Calculated properties

According to rSCAN, ordered In$_{0.25}$Ga$_{0.25}$Al$_{0.5}$N in Pm, #6 has an energy of mixing from InAlN2 and GaAlN2 in the Pmn21 structure of 23.27 meV/atom.